Formula, Case, Functional, Remark, Segregation energy relative to a substitutional site in bulk RhAl (negative = favorable segregation) [eV]
"RhAl (CsCl prototype), Σ5 (310)[001] symmetric tilt GB, Ru on Rh site", "substitutional at the most compressed Rh site, one solute per 0.84 nm²", r2SCAN, not checked against measurements, 0.16